{"formula": "Ca2SrF6", "sg": "I4/mmm", "xc": "PET-MAD-S 1.6 (machine-learned potential)", "compression modulus [GPa]": 81}